Computed values

According to SOGGA, a neutral Ti interstitial in Ti5Pd (P4/mmm) (24-atom cell, Ti-rich) (remark: doubtful: it includes the strain energy of another functional's geometry) has a defect formation energy of 2.50 eV. According to HSE06, a neutral Y vacancy (next to 5 Ga and 3 Zn) in Y3ZnGa2 (P-3m1) (36-atom cell, from the pure elements) (remark: doubtful: it includes the strain energy of another functional's geometry) has a defect formation energy of 2.06 eV. According to optPBE-vdW, neutral antisite Co on the Ti sublattice (next to 4 Co, 1 Rh and 9 Ti) in Ti<sub>4</sub>RhCo (P4/mmm, tetragonal) (24-site supercell, all Δμ = 0 relative to the elemental phases) has a defect formation energy of 0.92 eV. According to AM05, a neutral As vacancy defect in ZrRhAs (F-43m, cubic) (24-site supercell, all Δμ = 0 relative to the elemental phases) (remark: doubtful: it includes the strain energy of another functional's geometry) has a defect formation energy of 4.89 eV. At the HSE06 level, a neutral Ga vacancy (site 2 of 2) in MgAg5Ga6 (C2/m) (36-atom cell, from the pure elements) (remark: doubtful: it includes the strain energy of another functional's geometry) shows a defect formation energy of 0.33 eV. At the r2SCAN level, a neutral Bi vacancy defect in LiSrBi (Pnma, orthorhombic) (24-site supercell, all Δμ = 0 relative to the elemental phases) shows a defect formation energy of 4.08 eV. According to LDA, a neutral Se vacancy (site 1 of 2) in CaMg5Se6 (C2/m) (36-atom cell, from the pure elements) (remark: doubtful: it includes the strain energy of another functional's geometry) has a defect formation energy of 4.10 eV. At the r2SCAN+rVV10 level, a neutral F vacancy defect in Cs<sub>2</sub>CdNiF<sub>6</sub> (Fm-3m, cubic) (30-site supercell, all Δμ = 0 relative to the elemental phases) (remark: not the ground state) shows a defect formation energy of 5.44 eV.